When a C atom (in C6H14NSi; bonded to 3 H and Si; one of 2 alike) of the adsorbed product of the step O-H* + SiMe3(NC4H8) → O-SiMe2(NC4H8)* + CH4 on OH-terminated amorphous SiO2 (4.1 OH nm⁻²) (at a coverage of 0.69/nm²) is calculated with PBEsol ΔSCF on r2SCAN+rVV10 geometries (remark: not checked against measurements; one small patch, and a learned potential made the glass; the surface is metastable, as it has a lower form; the product may have lower forms), the core-level C 1s binding-energy shift (relative to C bonded to 3 H and Si in gaseous SiMe3(NC4H8)) is 0.25 eV.